Calculated properties

[PET-OMAD-S (machine-learned potential)] trigonal ordered CdSe0.5Te0.5 (space group P3m1), neutral antisite selenium on the cadmium sublattice (Se_Cd) (next to 1 Se and 3 Te), relative to the pure elements, supercell of 36 atoms: formation enthalpy = 2.17 eV
[MACE-MPA-0 (machine-learned potential)] AgTe3 (space group Im-3m): G_VRH = 19.41 GPa, Hill Young's modulus EH = 51.21 GPa, second-order elastic constant C11 = 101.3 GPa, second-order elastic constant C12 = 20.14 GPa, second-order elastic constant C44 = 11.25 GPa, Voigt-Reuss-Hill Poisson ratio ν_VRH = 0.319